## Ru(tmm)(CO)2 + CH3OH → RuH(CH3O)(tmm)(CO)2 (oxidative addition, gas phase), tmm: trimethylenemethane
PW6B95-D3(BJ)//ωB97X-D3(BJ) results
remark: the same calculation in ωB97M-V missed its lab check on transition metals' reaction enthalpies; a species has a lower, rearranged form
ΔH_rxn at 298 K: 81.2 kJ/mol

## dissociative attachment process e + FeBr(CO)3 → Br + Fe(CO)3⁻ in the gas phase
r2SCAN-D4//ωB97X-D3(BJ) results
remark: not checked against measurements; a ground state's spin is unsure
minimum energy thermochemically required for the reaction at 0 K: 1.08 eV

## amorphous SiO2 with 4.1 OH per nm², reaction O-H* + Mo(C6H6)2 → O-Mo(C6H6)(C6H6·H)* at a full inhibitor layer of bis(dimethylamino)dimethylsilane (bound by SiMe2(NMe2)2 + H* → SiC4H12N* + C2H7N; 2.1 per nm²), 1.45 nm² cell, gas at 10 Pa
transition-state theory on optB88-vdW//r2SCAN+rVV10 results
remark: not checked against measurements; one patch of a glass that a learned potential made; the slab has a lower form; with estimated vibrations
decadic logarithm of the rate coefficient in s⁻¹ for reaction out of the adsorbed state at 250 °C: -9.8

## layered hexagonal AlN doped with 8.33 cat% In, held flat, epitaxial constraint: wurtzite-phase (0001), biaxial strain +1%, single quasirandom configuration, Al44In4N48
DFT-PBEsol results
remark: not checked against measurements
cell parameter a: 3.178 Å
unit-cell edge c: 4.469 Å

## gaseous BBr3, 10 Pa in N2 diluent (100 Pa)
unimolecular rate theory on CCSD(T)//PBE0-D3(BJ) results
remark: the same calculation in ωB97M-V missed its lab check on main-group rates
log k upper limit (base 10, k in s⁻¹) for total one-step unimolecular decomposition at 100 °C: -43.2
log k upper limit (base 10, k in s⁻¹) for total one-step unimolecular decomposition at 200 °C: -31.4
log k upper limit (base 10, k in s⁻¹) for total one-step unimolecular decomposition at 300 °C: -23.8
log k upper limit (base 10, k in s⁻¹) for total one-step unimolecular decomposition at 400 °C: -18.5

## cubic nickel disilicide in Fm-3m, No. 225, [100](001) slip, interlayer gap 1.39 Å at the cut, equibiaxial compressive strain of 2% within the slip plane
LDA on r2SCAN geometries results
remark: not checked against measurements
unstable stacking-fault energy, also relaxed sideways: 1618 mJ/m²

## hydrogenated amorphous silicon carbide (a-SiC:H, 42 at.% H, Si40C44H60 cell), reaction Si-H + H2 → Si-H + H2 of one molecule with one Si-H bond, one representative 1.5 Å bond, attacked Si coordinated by 1 H and 3 C, leaving H by 1 Si
r2SCAN on r2SCAN+rVV10 geometries results
remark: the same calculation in r2SCAN+rVV10 missed its lab check on reaction energies; the glass is a bond-switching model; an exchange, so it measures only a rearrangement of the glass
energy of reaction (referenced to the free gas and pristine glass, with the byproduct desorbed to the gas phase, negative when favorable): 0.00 eV

## hexagonal silicon carbide in P6_3mc, No. 186, one S atom replacing one C atom at the (0001)-plane stacking fault SF(4,1), 4H, Zhdanov sequence towards the Si face, q = 0
PBEsol on rescaled r2SCAN geometries (VASP) results
remark: not checked against measurements; the charge may not stay on the guest; a lower structure may be missing
ΔE_seg = E(site nearest fault plane) − E(bulk hexagonal site): -0.890 eV
E_seg (lowest-energy site near the SF vs. bulk h site, negative = bound): -0.899 eV